Calculated properties

- α-cristobalite SiO2(101) with 4.9 single silanols per nm², O atom (in C5H5MgO3; bonded to C and O; accepting an H bond from O; one of 2 alike) of the adsorbed product of the step O-Mg(C5H5)* + O3 → O-Mg(C5H5O3)* (earlier: MgCp2 binds at O-H and loses Cp as CpH), coverage 0.61 per nm²: HSE06 ΔSCF on r2SCAN+rVV10 geometries (remark: its lab check passed, but had no case like this; the product may have lower forms; less sure, as electrons probably drifted into a level that the hole pulls down) core-level O 1s binding energy (from the vacuum level of the adsorbate-free surface, calibrated to one measured line) 538.45 eV, core-level O 1s binding-energy shift (relative to the substrate's own line) 0.50 eV
- clean (11̄02) face of Al₂O₃ in the alpha phase, surface O atom (bonded to 3 Al, and to Hf of the adsorbate; 0.2 Å above the adsorbate-free surface's top heavy atom; one of 2 alike) beside intact adsorbed HfCl4, coverage 0.82 per nm²: PBEsol ΔSCF on r2SCAN+rVV10 geometries (remark: its lab check passed, but had no case like this) core-level O 1s binding energy (from the vacuum level of the adsorbate-free surface, calibrated to one measured line) 535.82 eV, core-level O 1s binding-energy shift (relative to the substrate's own line) -0.31 eV
- bare monoclinic HfO2(001), O atom (bonded to C and Si; one of 2 alike) of intact adsorbed Si(OEt)4, coverage 0.95 per nm²: HSE06 ΔSCF on r2SCAN+rVV10 geometries (remark: its lab check passed, but had no case like this; the surface is metastable, as it has a lower form; partly dissociated, with a bond stretched by over 18%; at best metastable, as a reacted form is lower) core-level O 1s binding energy (from the vacuum level of the adsorbate-free surface, calibrated to one measured line) 537.64 eV, core-level O 1s binding-energy shift (relative to the substrate's own line) 1.59 eV
- clean monoclinic ZrO₂(1̄11) slab, surface O atom (bonded to 2 Zr, and to W of the adsorbate; 0.2 Å above the adsorbate-free surface's top heavy atom) beside reacted WCl6 (split into Cl5W (on O and Zr) and Cl (on Zr)), coverage 0.75 per nm²: PBEsol ΔSCF on r2SCAN+rVV10 geometries (remark: its lab check passed, but had no case like this; other products may be lower; less sure, as electrons probably drifted into a level that the hole pulls down) core-level O 1s binding energy (from the vacuum level of the adsorbate-free surface, calibrated to one measured line) 536.96 eV, core-level O 1s binding-energy shift (relative to the substrate's own line) 1.62 eV